Computed values

* YGaI in P-3m1: r2SCAN+rVV10 states at the Fermi level per eV per atom of its element (Y 4d) 0.47, states at the Fermi level per eV per atom of its element (Ga 4s) 0.009, states at the Fermi level per eV per atom of its element (Ga 4p) 0.087, states at the Fermi level per eV per atom of its element (I 5p) 0.040
* tetragonal Ba2MgIn4Sn3 in P-4m2: DFT (r2SCAN) states at the Fermi level per eV per atom of its element (Ba 5d) 0.33, states at the Fermi level per eV per atom of its element (In 5s) 0.11, states at the Fermi level per eV per atom of its element (In 5p) 0.31, states at the Fermi level per eV per atom of its element (Sn 5s) 0.091, states at the Fermi level per eV per atom of its element (Sn 5p) 0.21
* cubic CuNi2Te4 in Fd-3m: DFT (r2SCAN) states at the Fermi level per eV per atom of its element (Cu 3d) 0.15, states at the Fermi level per eV per atom of its element (Ni 3d) 0.57, states at the Fermi level per eV per atom of its element (Te 5s) 0.030, states at the Fermi level per eV per atom of its element (Te 5p) 0.49
* tetragonal RuIrCu in P4/nmm: DFT (r2SCAN) states at the Fermi level per eV per atom of its element (Ru 4d) 0.91, states at the Fermi level per eV per atom of its element (Ir 5d) 0.88, states at the Fermi level per eV per atom of its element (Cu 3d) 0.19